First-principles data

With r2SCAN, we obtain for Ir<sub>5</sub>Mo (Cmmm) (at 12 GPa) a volume of 13.9 Å³/atom.